Simulation summary

* YAl3N4 (I-42m): SevenNet-l3i5 (machine-learned potential) E_f -1.31 eV per atom